Simulation summary

compound & space group & system & theory & remark & result \\
\hline
InAlP$_2$ & P$\bar{4}$m2, tetragonal & Fe at the In position (Fe$_\text{In}$) & DD-RSH-CAM & this method missed its lab check on levels & zero-phonon line energy E$_{ZPL}$ for capture of an electron by the defect with charge 0 1.53 eV; relaxation energy for electron capture in charge state 0 0.19 eV; average phonon energy for electron capture in charge state 0 42 meV; lower-bound estimate of the Huang–Rhys parameter S for electron trapping in charge state 0 4.4; classical ΔE$_b$ for nonradiative electron capture at charge 0 2.43 eV; emission peak energy for radiative electron capture in charge state 0 1.34 eV \\
Ge4SeS3 & P-1 & B on Ge's site, an ordered alloy, on the 2i site with 2 S + 1 Se neighbours at a mean 2.47 Å & r²SCAN+rVV10 with HSE06 band edges & this method missed its lab check on levels & E$_{ZPL}$ (hole capture, initial charge -1) 0.97 eV \\
MgZnSe$_2$ & P$\bar{4}$m2, tetragonal & Bi at the Zn position (Bi$_\text{Zn}$), alloy with an ordered atomic arrangement & DFT-HSE06 & - & E$_{ZPL}$ (hole capture, initial charge 0) 2.24 eV; lattice relaxation energy for hole capture by the 0 charge state 0.76 eV; average phonon energy for hole capture in charge state 0 17 meV; Huang–Rhys factor (lower bound) for hole capture in the 0 charge state 43.3; classical energy barrier for hole capture by multiphonon emission at charge 0 0.73 eV; peak photon energy emitted if hole capture by the 0 charge state is radiative 1.48 eV \\
tetragonal barium titanate & P4mm, tetragonal & Pb at the Ti position (Pb$_\text{Ti}$) & r²SCAN with HSE06 band edges & the perfect host is probably unstable at 0 K & E$_{ZPL}$ (hole capture, initial charge -2) 2.43 eV; lattice relaxation energy for hole capture by the -2 charge state 0.78 eV; average phonon energy for hole capture in charge state -2 82 meV; Huang–Rhys factor (lower bound) for hole capture in the -2 charge state 9.5; classical energy barrier for hole capture by multiphonon emission at charge -2 0.87 eV; photoluminescence linewidth at 300 K for recombination of a valence-band hole with the defect in charge state -2 0.62 eV \\
Al$_8$SbAs$_7$ & F$\bar{4}$3m, cubic & W at an interstitial site (W$_\text{i}$), alloy with an ordered atomic arrangement & DD-RSH-CAM & a lower state may be missing; this method missed its lab check on levels & E$_{ZPL}$ (hole capture, initial charge 0) 1.08 eV; lattice relaxation energy for hole capture by the 0 charge state 0.14 eV; average phonon energy for hole capture in charge state 0 40 meV; Huang–Rhys factor (lower bound) for hole capture in the 0 charge state 3.7; classical energy barrier for hole capture by multiphonon emission at charge 0 1.50 eV; peak photon energy emitted if hole capture by the 0 charge state is radiative 0.93 eV \\
MgAl2O4 spinel & Fd-3m & Pt on Mg's site & r²SCAN with HSE06 band edges & - & zero-phonon line energy E$_{ZPL}$ for capture of an electron by the defect with charge +1 4.07 eV; relaxation energy for electron capture in charge state +1 1.03 eV; average phonon energy for electron capture in charge state +1 86 meV; lower-bound estimate of the Huang–Rhys parameter S for electron trapping in charge state +1 12.0; classical ΔE$_b$ for nonradiative electron capture at charge +1 2.24 eV; FWHM at 300 K of the luminescence from electron capture by a centre of charge +1 0.73 eV \\
Al$_7$BN$_8$ & Cm, monoclinic & Pb at the B position (Pb$_\text{B}$), alloy with an ordered atomic arrangement & DFT-HSE06 & a charge may not be stable; this method missed its lab check on levels & E$_{ZPL}$ (hole capture, initial charge 0) 2.80 eV; lattice relaxation energy for hole capture by the 0 charge state 0.93 eV; average phonon energy for hole capture in charge state 0 72 meV; Huang–Rhys factor (lower bound) for hole capture in the 0 charge state 12.9; classical energy barrier for hole capture by multiphonon emission at charge 0 0.95 eV; peak photon energy emitted if hole capture by the 0 charge state is radiative 1.87 eV \\
α-tellurium dioxide & P4$_1$2$_1$2, tetragonal & Ag at an interstitial site (Ag$_\text{i}$) & DD-RSH-CAM & a lower state may be missing; this method missed its lab check on levels & zero-phonon line energy E$_{ZPL}$ for capture of an electron by the defect with charge +2 4.25 eV; relaxation energy for electron capture in charge state +2 1.42 eV; average phonon energy for electron capture in charge state +2 53 meV; classical ΔE$_b$ for nonradiative electron capture at charge +2 1.41 eV; emission peak energy for radiative electron capture in charge state +2 2.83 eV; FWHM at 300 K of the luminescence from electron capture by a centre of charge +2 0.74 eV \\
MgZn7Se8 & F-43m & Bi on Zn's site, an ordered alloy, on the 4b site with 4 Se neighbours at a mean 2.47 Å & DFT-HSE06 & - & E$_{ZPL}$ (hole capture, initial charge 0) 2.12 eV; lattice relaxation energy for hole capture by the 0 charge state 0.67 eV; average phonon energy for hole capture in charge state 0 14 meV; Huang–Rhys factor (lower bound) for hole capture in the 0 charge state 48.3; classical energy barrier for hole capture by multiphonon emission at charge 0 0.79 eV; peak photon energy emitted if hole capture by the 0 charge state is radiative 1.45 eV \\
MgZnO$_2$ & Pmc2$_1$, orthorhombic & N at an interstitial site (N$_\text{i}$), alloy with an ordered atomic arrangement & DFT-HSE06 & a lower state may be missing; this method missed its lab check on levels & E$_{ZPL}$ (hole capture, initial charge 0) 2.39 eV; lattice relaxation energy for hole capture by the 0 charge state 1.24 eV; average phonon energy for hole capture in charge state 0 98 meV; Huang–Rhys factor (lower bound) for hole capture in the 0 charge state 12.7; classical energy barrier for hole capture by multiphonon emission at charge 0 0.27 eV; peak photon energy emitted if hole capture by the 0 charge state is radiative 1.15 eV \\
boron carbide & Cm, monoclinic & Mn at an interstitial site (Mn$_\text{i}$) & DD-RSH-CAM & a lower state may be missing; this method missed its lab check on levels & zero-phonon line energy E$_{ZPL}$ for capture of an electron by the defect with charge +2 2.12 eV; relaxation energy for electron capture in charge state +2 0.37 eV; average phonon energy for electron capture in charge state +2 57 meV; lower-bound estimate of the Huang–Rhys parameter S for electron trapping in charge state +2 6.4; classical ΔE$_b$ for nonradiative electron capture at charge +2 2.10 eV; emission peak energy for radiative electron capture in charge state +2 1.75 eV \\
InAl$_7$N$_8$ & Cm, monoclinic & Ce at the In position (Ce$_\text{In}$), alloy with an ordered atomic arrangement & r²SCAN with HSE06 band edges & not checked against measurements & E$_{ZPL}$ (hole capture, initial charge 0) 2.96 eV; lattice relaxation energy for hole capture by the 0 charge state 0.54 eV; average phonon energy for hole capture in charge state 0 85 meV; Huang–Rhys factor (lower bound) for hole capture in the 0 charge state 6.3; classical energy barrier for hole capture by multiphonon emission at charge 0 2.72 eV; photoluminescence linewidth at 300 K for recombination of a valence-band hole with the defect in charge state 0 0.52 eV \\
Ga7AlAs8 & F-43m & Hf on Ga's site, an ordered alloy, on the 24g site with 4 As neighbours at a mean 2.46 Å & r²SCAN with HSE06 band edges & this method missed its lab check on levels & E$_{ZPL}$ (hole capture, initial charge 0) 1.29 eV; lattice relaxation energy for hole capture by the 0 charge state 0.07 eV; photoluminescence linewidth at 300 K for recombination of a valence-band hole with the defect in charge state 0 0.14 eV \\